Simulation summary

Crystal & Space group & System & Method & Result \\
\hline
CaLa$_6$Au$_3$ & #186 & - & r2SCAN & ρ 7.52 g/cm3; cohesive energy 4.14 eV per atom \\
Ca$_6$MgNiSn & #71 & spin-restricted & r2SCAN & ρ 2.53 g/cm3; cohesive energy 2.68 eV per atom; density of states at the Fermi energy 0.852 per eV per atom \\